| formula | space group | theory | remark | result |
|---|---|---|---|---|
| MgYNi2Bi2 | P-3m1 | PET-OMat-S (machine-learned potential) | - | shear modulus (Hill average) 23.59 GPa; Young's modulus (Hill average) 64.07 GPa; elastic constant C11 125.9 GPa; elastic constant C12 73.22 GPa; elastic constant C13 49.22 GPa; elastic constant C33 96.58 GPa |
| copper niobate | P-1 | MACE-MPA-0 (machine-learned potential) | not the ground state | shear modulus (Hill average) 45.40 GPa; Young's modulus (Hill average) 117.2 GPa; highest zone-centre vibration of the computed cell 813.6 cm⁻¹; Poisson's ratio (Hill average) 0.291; longitudinal speed of sound in a polycrystal 5.613 km/s; transverse speed of sound in a polycrystal 3.049 km/s |
| Li3MgLa2Pd4 | C222 | PET-MAD-S 1.6 (machine-learned potential) | - | shear modulus (Hill average) 18.31 GPa; Young's modulus (Hill average) 49.81 GPa; highest zone-centre vibration of the computed cell 409.3 cm⁻¹; energy of mixing from Mg2LaPd2 and Li2LaPd2 in the I4/mmm structure -4.704 meV/atom; Poisson's ratio (Hill average) 0.360; longitudinal speed of sound in a polycrystal 3.667 km/s |
| W2B3 | Imm2 | PET-OMat-S (machine-learned potential) | - | shear modulus (Hill average) 197.3 GPa; Young's modulus (Hill average) 491.4 GPa; Poisson's ratio (Hill average) 0.245; longitudinal speed of sound in a polycrystal 6.578 km/s; transverse speed of sound in a polycrystal 3.820 km/s; elastic Debye temperature 589.1 K |
| Sn5GeSi2C2 | Cm | PET-MAD-S 1.6 (machine-learned potential) | - | shear modulus (Hill average) 41.32 GPa; Young's modulus (Hill average) 104.9 GPa; highest zone-centre vibration of the computed cell 603.3 cm⁻¹; energy of mixing from Sn5GeSi4 and Sn5GeC4 in the Imm2 structure 65.81 meV/atom; Poisson's ratio (Hill average) 0.269; Vickers hardness (empirical estimate) 6.240 GPa |
| gallium tantalate | Cmmm | MACE-MPA-0 (machine-learned potential) | - | shear modulus (Hill average) 90.33 GPa; Young's modulus (Hill average) 230.9 GPa; Poisson's ratio (Hill average) 0.278; longitudinal speed of sound in a polycrystal 6.177 km/s; transverse speed of sound in a polycrystal 3.426 km/s; elastic Debye temperature 506.1 K |
| Y3TaSe7 | Cmcm | DFT-PBEsol | - | shear modulus (Hill average) 25.31 GPa; Young's modulus (Hill average) 67.71 GPa; Poisson's ratio (Hill average) 0.338; longitudinal speed of sound in a polycrystal 4.192 km/s; transverse speed of sound in a polycrystal 2.075 km/s |
| CaMg2Al6C6 | P-31m | PET-MAD-S 1.6 (machine-learned potential) | - | shear modulus (Hill average) 98.40 GPa; Young's modulus (Hill average) 236.1 GPa; highest zone-centre vibration of the computed cell 723.2 cm⁻¹; energy of mixing from MgAl2C2 and CaAl2C2 in the P-3m1 structure 14.81 meV/atom; Poisson's ratio (Hill average) 0.200; longitudinal speed of sound in a polycrystal 9.404 km/s |
| Hg2SeTe | I-42d | DFT-PBEsol | - | shear modulus (Hill average) 14.18 GPa; Young's modulus (Hill average) 38.60 GPa; elastic constant C11 56.73 GPa; elastic constant C12 41.13 GPa; elastic constant C13 41.29 GPa; elastic constant C33 56.57 GPa |
| Ba2Sc2P2N | I4/mmm | SevenNet-l3i5 (machine-learned potential) | - | shear modulus (Hill average) 15.87 GPa; Young's modulus (Hill average) 40.10 GPa; elastic constant C11 132.7 GPa; elastic constant C12 42.82 GPa; elastic constant C13 3.87 GPa; elastic constant C33 15.45 GPa |
| RhCo2Al4 | R-3m | SevenNet-l3i5 (machine-learned potential) | - | shear modulus (Hill average) 66.68 GPa; Young's modulus (Hill average) 173.9 GPa; elastic constant C11 234.1 GPa; elastic constant C12 96.34 GPa; elastic constant C13 100.1 GPa; elastic constant C33 270.5 GPa |
| AgAuAlAsS4 | P1 | MACE-MPA-0+D3(BJ) (machine-learned potential) | - | shear modulus (Hill average) 13.78 GPa; Young's modulus (Hill average) 37.26 GPa; highest zone-centre vibration of the computed cell 476.2 cm⁻¹; Poisson's ratio (Hill average) 0.352; longitudinal speed of sound in a polycrystal 3.364 km/s; transverse speed of sound in a polycrystal 1.609 km/s |
| ScIn5N6 | P3m1 | PET-MAD-S 1.6 (machine-learned potential) | - | shear modulus (Hill average) 53.04 GPa; Young's modulus (Hill average) 141.1 GPa; elastic constant C11 219.3 GPa; elastic constant C12 110.5 GPa; elastic constant C13 95.62 GPa; elastic constant C33 202.6 GPa |
| Ca2SiSe5 | Cm | DFT-PBEsol | - | shear modulus (Hill average) 10.62 GPa; Young's modulus (Hill average) 28.98 GPa; Poisson's ratio (Hill average) 0.365; longitudinal speed of sound in a polycrystal 3.491 km/s; transverse speed of sound in a polycrystal 1.609 km/s |
| YVB4 | P6/mmm | PET-OMat-S (machine-learned potential) | - | shear modulus (Hill average) 198.1 GPa; Young's modulus (Hill average) 444.2 GPa; elastic constant C11 486.1 GPa; elastic constant C12 33.71 GPa; elastic constant C13 96.06 GPa; elastic constant C33 341.8 GPa |
| InGa4P3As2 | I-4m2 | GFN1-xTB (tight binding) | - | shear modulus (Hill average) 30.54 GPa; Young's modulus (Hill average) 79.27 GPa; elastic constant C11 114.9 GPa; elastic constant C12 29.26 GPa; elastic constant C13 50.45 GPa; elastic constant C33 97.93 GPa |